Crystal & System & Theory & Remark & Result \\
\hline
(0001) surface of β-Si₃N₄ terminated by F (6.0 nm⁻²) and NH (6.0 nm⁻²) & etch step (*N)SiF3 + CH3F(g) → *N(CH3) + SiF4(g) (CH3F breaking the last Si-N back bond; once the site has reacted with 2 HF), cell area 1.50 nm² & r²SCAN+rVV10 & one edge is a state of the slab's back & slab LUMO energy vs. vacuum after reaction, with any gas-phase product removed -1.38 eV \\
otherwise clean GaP(110) & reaction CH3* + H* → CH4(g) (recombinative desorption) at two bonded surface atoms (Ga-CH3 and P-H), 1.25 nm² cell & r²SCAN+rVV10 & its k-points omit Γ, so the gap may be too wide & E_LUMO of the reacted slab vs. vacuum (any gas-phase product removed) -3.92 eV \\
hydroxylated α-Al2O3(0001), with 15.3 bridging OH per nm² & reaction O-H* + Zr(OMe)4 → O-Zr(OMe)3* + MeOH (first ligand exchange), 1.37 nm² cell & HSE06-D3(BJ)//r²SCAN+rVV10 & - & E_LUMO of the reacted slab vs. vacuum (any gas-phase product removed) -0.94 eV \\
SiO₂(101) (α-cristobalite, 4.9 single silanols/nm²) & reaction O-AlMeCl* + H → O-AlMe* + HCl (ligand's removal by a hydrogen atom; following O-H* + AlMe2Cl → O-AlMeCl* + CH4; the grafted Al is bonded to one O and one OH of the surface), cell area 1.63 nm² & HSE06-D3(BJ)//r²SCAN+rVV10 & - & E_LUMO of the reacted slab vs. vacuum (any gas-phase product removed) -2.29 eV \\
(001)-oriented silicon with a chemisorbed hydrogen adlayer (2×1 reconstruction) & reaction GeH3(g) + H* → GeH4(g) (abstraction by a radical) at a surface Ge atom next to Si, cell area 2.36 nm² & HSE06-D3(BJ)//r²SCAN+rVV10 & its k-points omit Γ, so the gap may be too wide & E_LUMO of the reacted slab vs. vacuum (any gas-phase product removed) -3.89 eV \\
H-covered AlN(000-1) surface & reaction Zn(C2H5)2(g) + H* → ZnC2H5* + C2H6(g) (exchange with a surface group; the molecule's C atom bonds to the surface group's H atom, and the rest of the molecule stays on the surface) at a surface N atom, θ(H) = 3/4 of atop sites, 1.00 nm² surface cell & r²SCAN+rVV10 & its k-points omit Γ, so the gap may be too wide & E_LUMO of the reacted slab vs. vacuum (any gas-phase product removed) -1.07 eV \\
(2×1) Ge(100) with one fluorine atom chemisorbed on each atom of the surface dimers & etch step (*Ge)2(*GeF)GeF + MeOH(g) → (*Ge)2(*GeF)Ge(OCH3) + HF(g) (MeOH replacing F), cell area 1.28 nm² & HSE06-D3(BJ)//r²SCAN+rVV10 & its k-points omit Γ, so the gap may be too wide & slab LUMO energy vs. vacuum after reaction, with any gas-phase product removed -5.32 eV \\